CoCu2Al in R3m, No. 160 was studied in EAM (force field), where its lowest ω_opt(Γ) (< 0 if imaginary) equals 60.39 cm⁻¹. A neutral vacancy on the Ga sublattice (VGa) in SrZn3Ga2 in P6/mmm, No. 191 (36-atom supercell, referenced to the pure elements) was studied in HSE (remark: doubtful: it includes the strain energy of another functional's geometry), where its formation enthalpy equals 0.2 eV. Within r²SCAN, neutral Al on the As site (AlAs) (site 3 of 4) in In6AlP3As4 in Cm, No. 8 (42-atom simulation cell) is found to have a mean outward relaxation of the nearest neighbours around the defect of 0.098 Å and a largest displacement of a host atom of 0.120 Å. Na2TaBiO6 in R3, No. 146 was studied in r²SCAN, where its cell length a equals 5.573 Å and its cell parameter along the c axis equals 13.81 Å. The (010) facet of CrRu2 in Pnma, No. 62 (6.0 Å thick film) was studied in r²SCAN (remark: doubtful), where its work function equals 4.7 eV. HfZrTa4Mo2C6 in Pm, No. 6 was studied in N12 (remark: doubtful: it includes the strain energy of another functional's geometry), where its E_form equals -0.5 eV atom⁻¹. β-OsP4 in P-1 was studied in r²SCAN, where its median optical transition energy equals 4.613 eV. Within r²SCAN, Y4P2TeSe in C2/m, No. 12 is found to have a computed band gap of 0.0 eV. Ti2Cr2C3 in C2/m, No. 12 was studied in mBEEF (remark: doubtful: it includes the strain energy of another functional's geometry), where its E_form equals -0.4 eV atom⁻¹. LuBiO3 in Pnma, No. 62 was studied in r2SCAN+D3(BJ), where its electron band mass equals 0.70 m₀. The (001) surface of In in P4132 (6.0 Å film) was studied in HSE, where its work function equals 4.0 eV. Measurements on In (I4/mmm) find a work function of 4.09 eV (polycrystal, photoelectric effect). RbBiF6 in R-3 was studied in SevenNet-l3i5 (machine-learned potential), where its E_form equals -2.3 eV atom⁻¹. The (110) facet of MgY2Ag in P4/mmm, No. 123 (13.0 Å thick film) was studied in r²SCAN, where its average nearest-neighbor distance equals 3.108 Å, its geometric slab thickness excluding atomic radii equals 10.53 Å and its minimum interatomic distance equals 2.994 Å. ZnIn7 in Fm-3m, No. 225 was studied in r²SCAN (remark: doubtful), where its DOS near EF (about ±0.4 eV) equals 0.513 states/eV per atom. Au6Cu in P4/mmm, No. 123 was studied in HSEsol, where its DOS near EF (about ±0.4 eV) equals 0.216 states/eV per atom. Within HSE, Y substituting for La in Mg3La3PdAu2 in P31m (1 in 9) is found to have a substitution energy of -0.1 eV.